Simulation summary

With GW (G0W0 from r2SCAN), we obtain for rhombohedral TlKO2 (space group R-3m) a calculated direct band gap of 2.166 eV.